Simulation summary

When a neutral Sr-on-Pb antisite in Sr3PbTe4 (P4/mmm) (32-atom cell, from the pure elements) is calculated with GGA-PBEsol, the ΔE_f is -2.72 eV.

When HfTiNbMn3 (I4/mmm) is calculated with r²SCAN (remark: doubtful), the density of electronic states g(E) within roughly 0.4 eV on either side of the Fermi level is 0.704 states/eV per atom, the spin polarisation of the electronic states near the Fermi level is -43.41 %, the largest atomic spin magnetic moment is 2.906 Bohr magnetons and the excess enthalpy over a mechanical mixture of P4/mmm Ti2NbMn3 and P4/mmm Hf2NbMn3 is -14.46 meV/atom.

When Co substituting for Ir (site 2 of 3) in WIr2Rh (Amm2) (1 in 16) is calculated with GGA-PBEsol, the density of electronic states g(E) within roughly 0.4 eV on either side of the Fermi level is 0.624 states/eV per atom.

When Ir2Rh (I41/amd) is calculated with optB86b-vdW, the density of electronic states g(E) within roughly 0.4 eV on either side of the Fermi level is 1.091 states/eV per atom.

When neutral Cd on the S site (CdS) in CdHg2STe2 (C2) (24-atom simulation cell) is calculated with HSE, the calculated largest energy gap near the Fermi level is 0.961 eV and the calculated E_gap (HOMO-LUMO) is 0.961 eV.

When ZrNbMn4 (P-3m1) is calculated with TASK, the magnetization M is 1.71 Bohr magnetons per atom.

We ran GGA-PBEsol on CsIBr2(10-10) surface (R-3m) (thickness t = 7.4 Å) and found that its ionization potential is 5.88 eV.

We ran GGA-PBEsol on ThCr2Si2-type LaCo2P2(101) surface (thickness t = 3.5 Å) and found that its average nearest-neighbor distance ⟨d_NN⟩ is 2.288 Å, its extent of the slab's atomic coordinates along the surface normal is 2.344 Å and its shortest nearest-neighbor distance is 2.125 Å.

When the (101) surface of Sc3RhCo2 (P4/mmm) (5.9 Å film) is calculated with PBEsol+DMFT, the maximum long-time d-shell magnetic moment in the paramagnetic phase is 0.398 Bohr magnetons, the max. d-shell μ_inst is 1.442 Bohr magnetons and the mass enhancement factor is 1.485.

When Pt5Ni4(001) surface (C2/m) (thickness t = 15.1 Å) is calculated with r²SCAN, the magnetization M is 0.59 Bohr magnetons per atom.

When PbCdSn2Se2S2 (C2/m) is calculated with MS-PBEl, the CBM effective mass is 0.18 m0.

When GaB2As3 (Cm) is calculated with r²SCAN, the a-axis length is 6.245 Å, the b-axis lattice constant is 10.75 Å, the c lattice constant is 3.561 Å, the density ρ is 5.346 g/cm3, the average nearest-neighbor distance ⟨d_NN⟩ is 2.137 Å and the average bond length from Ga to its 4 closest atoms is 2.395 Å.

We ran MS-PBEl on LaAuAs(11-20) surface (P3m1) (thickness t = 4.4 Å) and found that its electron work function is 3.89 eV.

When Ti4MoBi(100) surface (C2/m) (thickness t = 14.3 Å) is calculated with GGA-PBEsol, the density of electronic states g(E) within roughly 0.2 eV on either side of the Fermi level is 1.125 states/eV per atom.

We ran PET-OMat-S (machine-learned potential) on Cu substituting for Ti in rhombohedral BaTiO3 (R3m) (1 in 9) and found that its substitutional energy is 9.49 eV.

We ran r²SCAN on ScAgS2 (P3m1) and found that its V/N is 20.9 Å³ per atom.

When Te substituting for S in Cu2ZnAsS4 (I-42m) (1 in 16) is calculated with r²SCAN, the density of electronic states g(E) within roughly 0.4 eV on either side of the Fermi level is 0.361 states/eV per atom.

When the (110) surface of Fe2NiAs (I-4) (12.9 Å film) is calculated with optB88-vdW (remark: doubtful: it includes the strain energy of another functional's geometry), the surface energy is 0.99 J m-2.

When neutral Ni on the Al site (NiAl) (next to 4 Al, 4 Nb and 4 Ni) in NbMoNi2Al4 (P-4m2) (32-atom simulation cell) is calculated with HISS, the density of electronic states g(E) within roughly 0.4 eV on either side of the Fermi level is 0.529 states/eV per atom.

We ran PET-OMat-S (machine-learned potential) on neutral Sb on the Sc site (SbSc) in SrScSb (I4/mmm) (30-atom simulation cell, with respect to the elemental phases) and found that its ΔE_f is -0.17 eV.

When LaSnSe(100) surface (I4/mmm) (thickness t = 8.4 Å) is calculated with mBEEF (remark: doubtful: it includes the strain energy of another functional's geometry), the surface energy is 0.73 J m-2.

When Al incorporated on the Mn sublattice (AlMn) in L12 MnPt3 (1/8 substitution) is calculated with HSE (remark: doubtful: it includes the strain energy of another functional's geometry), the substitutional energy is -0.84 eV.

When ScTaO4 (P2/m) is calculated with optB88-vdW, the calculated largest energy gap near the Fermi level is 3.506 eV and the calculated E_gap (HOMO-LUMO) is 3.506 eV.

When Rb substituting for Sr in orthorhombic SrSnO3 (Pnma) (1 in 8) is calculated with r²SCAN (remark: doubtful), the total spin magnetic moment of the cell is 0.227 Bohr magnetons and the largest atomic spin magnetic moment is 0.019 Bohr magnetons.